DFT results

Task: estimate the PBEsol result for Pb2CdSn2S5 in R-3m (-1.5% biaxial strain in the (0001) plane).
Answer: softest optical mode frequency at q = 0 (negative if unstable) 40.15 cm-1

Task: estimate the PBEsol result for CsNaAu2F8 in No. 44.
Answer: softest optical mode frequency at q = 0 (negative if unstable) -70.55 cm-1, mean high-frequency relative permittivity 2.545 and n_avg (long-wavelength limit, mean over directions) 1.595

Task: estimate the PBEsol result for Sc2ZrN2 in No. 71.
Answer: softest optical mode frequency at q = 0 (negative if unstable) 194.8 cm-1, EPC constant λ 0.308 and electron mean free path (EMFP) at room temperature 7.058 nm

Q: What does r²SCAN give for C38-type MnAlGe (at a pressure of 20 GPa)?
A: The softest optical mode frequency at q = 0 (negative if unstable) is 140.8 cm-1.

Q: What does r²SCAN give for LaMnCoP2 in No. 119?
A: The softest optical mode frequency at q = 0 (negative if unstable) is 118.7 cm-1.

Task: estimate the HSE06+D3(BJ) result for In3GaSe2S2 in Cm (at 1.5 GPa).
Answer: softest optical mode frequency at q = 0 (negative if unstable) 52.52 cm-1

Task: estimate the HSE06 result for xenotime-type GdAsO4.
Answer: softest optical mode frequency at q = 0 (negative if unstable) 100.8 cm-1

Q: What does PBEsol give for MgCrTeO6 in No. 149?
A: The softest optical mode frequency at q = 0 (negative if unstable) is 157.8 cm-1.

Task: estimate the PBEsol result for Sc2AlF9 in No. 164 (under biaxial strain of -1.6% in the (0001) plane).
Answer: softest optical mode frequency at q = 0 (negative if unstable) 28.17 cm-1, mean high-frequency relative permittivity 2.162, n_avg (long-wavelength limit, mean over directions) 1.470 and birefringence Δn (n_e − n_o) 0.015

Task: estimate the PET-OMAD-S (machine-learned potential) result for rock salt YN in No. 225 (under biaxial strain of +1% in the (001) plane).
Answer: softest optical mode frequency at q = 0 (negative if unstable) 200.1 cm-1

Q: What does PET-MAD-S 1.6 (machine-learned potential) give for Be4CdZn3Se8 in No. 156?
A: The softest optical mode frequency at q = 0 (negative if unstable) is 27.45 cm-1, the Tr(κ_L)/3 at room temperature is 10.52 W/m·K, the lattice thermal conductivity κ_⊥ (normal to c) at room temperature is 12.89 W/m·K, the c-axis component of the lattice thermal conductivity tensor at room temperature is 5.778 W/m·K and the average lattice thermal conductivity of the isotopically pure crystal at room temperature is 11.29 W/m·K.

Q: What does PBEsol give for Y2HfTi3Ir4 in No. 21 (+1.6% uniaxial deformation along [100], cell otherwise fixed)?
A: The softest optical mode frequency at q = 0 (negative if unstable) is 62.12 cm-1.